GGA-PBEsol predicts that Sr2Sc2Ag2TeSe5 (space group Cm, No. 8) has a harmonic mean of the directional hole effective masses of 0.331 m_e, a median optical excitation energy of 3.715 eV and a mixing enthalpy with respect to Cmcm SrScAgTe3 and Cmcm SrScAgSe3 of 1.131 meV per atom. DFT-LDA predicts that N_i^× in ScGe3 (space group Cmcm, No. 63) (periodic cell with 32 atoms) has an electronic density of states near the Fermi level (within about 0.4 eV) of 0.332 states/eV per atom. rev-vdW-DF2 gives B_C (site 2 of 2) in Hf8C3N2 (space group C2/m, No. 12) (on 1 of 6 sublattice sites) (remark: doubtful: it includes the strain energy of another functional's geometry) a substitution energy of 1.08 eV. HSE predicts that Mg4SiGeSe8 (space group F-43m) has a formation enthalpy of -0.87 eV/atom. rev-vdW-DF2 gives S_Se^× (site 1 of 6) in ZrPt3S2Se6 (space group P3m1, No. 156) (pure-element reservoirs, 36-atom supercell) an E_f of -0.13 eV. HSE03 predicts that a (100)-oriented film of Pt5Ag6 (≈9-Å-thick layer, film plane {211} in the underlying cubic frame, outermost Pt exchanged for Pd) has a calculated VBM–CBM gap of 0.00 eV. optB88-vdW predicts that a (110)-oriented ScZrRuIr surface (space group F-43m, No. 216) (11.4-Å-thick slab) has an E_vac − EF of 4.38 eV. HSE gives the (10-11) surface of α-quartz GeO2 (space group P3121) (6.9 Å film) an electron affinity of 5.41 eV. r²SCAN gives a neutral vanadium interstitial in W2TiVO8 (space group Pmm2, No. 25) (periodic cell with 24 atoms) a largest single-site spin moment (m_max) of 2.341 Bohr magnetons. HSE gives Ca4Ag2BiSbS8 (space group C2/m, No. 12) (remark: doubtful: the cell and its end members may not have kept one structure) a mixing enthalpy with respect to P2/m Ca2AgBiS4 and P2/m Ca2AgSbS4 of 0.672 meV per atom. vdW-DF3-opt1 gives a (110)-oriented La2NSeF surface (space group C2/m, No. 12) (11.4-Å-thick slab) (remark: doubtful: it includes the strain energy of another functional's geometry) a surface energy per unit area of 1.00 J m⁻². r2SCAN+rVV10 predicts that FeNiTe (space group P-3m1, No. 164) (remark: without LO-TO splitting) has a highest phonon wavenumber at q = 0 (without LO–TO splitting) of 257 cm-1.